DFT results

Q: What does PET-OMat-S (machine-learned potential) give for MgGePAs (space group R3m)?
A: The E_f is -0.12 eV/atom.

Task: estimate the PBEsol result for Pb₆S₅Se (space group P-3m1).
Answer: E_f -0.55 eV/atom

Q: What does PBE give for Al₄Ga₄SiGe₃O₂₀ (space group P1)?
A: The E_f is -2.22 eV/atom.

Q: What does MACE-MPA-0 (machine-learned potential) give for Sn₆SiGeO₁₆ (space group Pmmm)?
A: The E_f is -1.88 eV/atom.

Q: What does PBEsol give for PdNi₃Pt₄Fe₄ (space group P1) (remark: doubtful: it includes the strain energy of another functional's geometry)?
A: The E_f is -0.10 eV/atom.

Q: What does r2SCAN+D3(BJ) give for NaCuCl2 (space group P3m1)?
A: The E_f is -1.24 eV/atom.

Q: What does r2SCAN give for hafnium germanate (space group I4₁/a) (remark: doubtful: it includes the strain energy of another functional's geometry)?
A: The E_f is -2.83 eV/atom.

Task: estimate the PBE result for Li4PbSe2I2 (space group P4/mmm).
Answer: E_f -1.03 eV/atom

Task: estimate the MACE-MPA-0 (machine-learned potential) result for GeSb₂Se₄ (space group R3m) (remark: doubtful: it includes the strain energy of another functional's geometry).
Answer: E_f -0.23 eV/atom

Task: estimate the r2SCAN result for AlCs₃O₃ (space group P2₁/c) (remark: doubtful: it includes the strain energy of another functional's geometry).
Answer: E_f -2.12 eV/atom

Q: What does LDA give for In₃AlAs₂Sb₂ (space group Fmm2)?
A: The E_f is -0.16 eV/atom.

Task: estimate the PBE result for Cd₄TeS₃ (space group Pm-3m) (remark: doubtful: it includes the strain energy of another functional's geometry).
Answer: E_f -0.36 eV/atom

Task: estimate the PET-MAD-S 1.6 (machine-learned potential) result for HfZrBrCl₅ (space group Cm) (remark: doubtful: it includes the strain energy of another functional's geometry).
Answer: E_f -1.97 eV/atom

Q: What does r2SCAN give for Ga4P3N (space group Cm)?
A: The E_f is -0.26 eV/atom.

Q: What does optB88-vdW give for SnGe₂Sb₆S₃Te₉ (space group Cm) (remark: doubtful: it includes the strain energy of another functional's geometry)?
A: The E_f is -0.21 eV/atom.

Q: What does r2SCAN give for Nb4CrN5 (space group I4/mmm) (remark: not the ground state; doubtful: it includes the strain energy of another functional's geometry)?
A: The E_f is -1.07 eV/atom.

Q: What does rVV10 give for SnGeSb₄Se₄Te₄ (space group Cm)?
A: The E_f is -0.19 eV/atom.

Q: What does SevenNet-l3i5 (machine-learned potential) give for LiGeTaO₅ (space group Pnma)?
A: The E_f is -2.32 eV/atom.

Q: What does PET-OMAD-S (machine-learned potential) give for AgCuSn (space group I4/mmm)?
A: The E_f is 0.02 eV/atom.

Q: What does PBEsol give for Ge2SiN4 (space group P21/m) (remark: doubtful)?
A: The E_f is -0.48 eV/atom.

Task: estimate the PBEsol result for InSc₅N₆ (space group P-3m1).
Answer: E_f -1.70 eV/atom

Q: What does WC give for Ni₃Sb₄ (space group C2/m)?
A: The E_f is -0.07 eV/atom.

Q: What does PET-OMAD-S (machine-learned potential) give for AlGa₂P₂Sb (space group I-4m2)?
A: The E_f is -0.31 eV/atom.

Task: estimate the PET-MAD-S 1.6 (machine-learned potential) result for Mg4Ge2SnSiN8 (space group P1).
Answer: E_f -0.84 eV/atom

Task: estimate the PBE+D3(BJ) result for chalcopyrite copper indium selenide (remark: doubtful: it includes the strain energy of another functional's geometry).
Answer: E_f -0.38 eV/atom
As measured, it has a formation enthalpy of -200 kJ/mol.

Q: What does PET-OMat-S (machine-learned potential) give for MoTiN₂ (space group P-3m1)?
A: The E_f is -1.01 eV/atom.

Q: What does PBE give for Al₄As₃Sb (space group Amm2)?
A: The E_f is -0.38 eV/atom.

Task: estimate the LDA result for AlSc₃N₄ (space group Pmmm) (remark: doubtful: it includes the strain energy of another functional's geometry).
Answer: E_f -2.03 eV/atom

Task: estimate the PET-MAD-S 1.6 (machine-learned potential) result for Cd₃F₂Cl₄ (space group I4/mmm).
Answer: E_f -1.59 eV/atom

Task: estimate the r2SCAN+rVV10 result for MoSnS₂Se₂ (space group Pm).
Answer: E_f -0.39 eV/atom

Q: What does PBEsol+D3 give for Li2BaMgP2O8 (space group P-3)?
A: The E_f is -2.79 eV/atom.

Task: estimate the PBEsol+D3(BJ) result for ZnCdS₂ (space group P3m1).
Answer: E_f -0.70 eV/atom